CoIr3Sb4Se4 (space group R3, #146) by BLYP+U -> harmonic mean of the directional hole effective masses 0.385 m₀
Ca2Au2SeTeF2 (space group P4mm, #99) by r²SCAN+rVV10 -> harmonic mean of the directional hole effective masses 0.823 m₀
CsCuSi2 (space group P42/mmc) by DFT (PBEsol) (remark: doubtful) -> harmonic mean of the directional hole effective masses 0.519 m₀
ordered Cs0.5K0.5HI2 (space group I422, #97) by DFT (PBEsol) -> harmonic mean of the directional hole effective masses 0.812 m₀, Voigt–Reuss–Hill shear modulus 3.65 GPa, Hill-averaged Young's modulus 9.72 GPa, stiffness matrix element C11 14.97 GPa, stiffness matrix element C12 12.26 GPa
TiGe2C3 (space group P63mc, #186) by TASK -> harmonic mean of the directional hole effective masses 0.519 m₀
SnSi5C6 (space group P3m1) by DFT-LDA -> harmonic mean of the directional hole effective masses 0.622 m₀
Ga2SSe2 (space group Cc) by DFT-LDA -> harmonic mean of the directional hole effective masses 0.488 m₀
In2Se5S (space group P1) by r²SCAN+D3(BJ) (remark: doubtful) -> harmonic mean of the directional hole effective masses 0.933 m₀
ordered Cs0.5Rb0.5H2P (space group Pm, #6) by DFT-LDA (remark: doubtful) -> harmonic mean of the directional hole effective masses 0.863 m₀
GaPSSe3 (space group P1, #1) by AM05 -> harmonic mean of the directional hole effective masses 0.716 m₀, Voigt–Reuss–Hill shear modulus 14.19 GPa, Hill-averaged Young's modulus 34.87 GPa, Poisson's ratio (Hill) 0.228, polycrystalline longitudinal elastic wave velocity vl 3.157 km s⁻¹
KInSiGeO6 (space group C2, #5) by HSE06 hybrid DFT (remark: doubtful) -> harmonic mean of the directional hole effective masses 3.493 m₀
Ba5Sb2OS (space group P4/mmm, #123) by DFT (PBEsol) -> harmonic mean of the directional hole effective masses 0.211 m₀, Voigt–Reuss–Hill shear modulus 22.05 GPa, Hill-averaged Young's modulus 55.56 GPa, stiffness matrix element C11 73.72 GPa, stiffness matrix element C12 19.52 GPa
Ga2AsPSe6Te2 (space group P1, #1) by HLE17 (remark: doubtful) -> harmonic mean of the directional hole effective masses 0.364 m₀
ordered AlAs0.8Sb0.2 (space group I-4m2, #119) by optB88-vdW (remark: doubtful) -> harmonic mean of the directional hole effective masses 0.252 m₀
ordered In0.5Ga0.5AsO4 (space group P-1, #2) by DFT (PBEsol) -> harmonic mean of the directional hole effective masses 1.490 m₀, Voigt–Reuss–Hill shear modulus 104.0 GPa, Hill-averaged Young's modulus 264.4 GPa, Poisson's ratio (Hill) 0.272, polycrystalline longitudinal elastic wave velocity vl 7.286 km s⁻¹
Ba4PI2Br3 (space group Cm) by DFT (PBEsol) (remark: doubtful) -> harmonic mean of the directional hole effective masses 2.580 m₀
Cs2Ag2TiSe4 (space group C222, #21) by r²SCAN+rVV10 -> harmonic mean of the directional hole effective masses 0.759 m₀
Rb3CuI2 (space group Immm, #71) by r2SCAN meta-GGA (remark: doubtful) -> harmonic mean of the directional hole effective masses 2.773 m₀
CdHgZn2Se3Te (space group P1) by DFT (PBEsol) -> harmonic mean of the directional hole effective masses 0.088 m₀, Voigt–Reuss–Hill shear modulus 20.11 GPa, Hill-averaged Young's modulus 53.71 GPa, highest zone-center phonon frequency of the computed cell 213.4 cm^-1, alloy formation enthalpy from the C2 parent compounds Cd2Zn2Se3Te and Hg2Zn2Se3Te 0.380 meV/atom, Poisson's ratio (Hill) 0.335
CsRbLi2ZrSe4 (space group P2, #3) by DFT (PBEsol) -> harmonic mean of the directional hole effective masses 0.954 m₀, Voigt–Reuss–Hill shear modulus 10.21 GPa, Hill-averaged Young's modulus 25.43 GPa, Poisson's ratio (Hill) 0.246, polycrystalline longitudinal elastic wave velocity vl 2.776 km s⁻¹
ordered PbS0.375Se0.5Te0.125 (space group R3m, #160) by DFT (PBEsol) (remark: doubtful: the gap is so narrow that the bands may be inverted) -> harmonic mean of the directional hole effective masses 0.099 m₀
CdAsS2Br (space group C2/m, #12) by DFT (PBEsol) -> harmonic mean of the directional hole effective masses 0.808 m₀
CsCa4P2As (space group P4/mmm, #123) by mTASK -> harmonic mean of the directional hole effective masses 0.803 m₀
Ag2CaGeCl6 (space group R3, #146) by vdW-DF3-opt2 (remark: doubtful) -> harmonic mean of the directional hole effective masses 2.061 m₀